Q: What does hybrid DFT (HSE06) give for the (001) surface plane of VPtB [Cmcm, orthorhombic] (thickness t = 5.8 Å)?
A: The WF is 4.32 eV.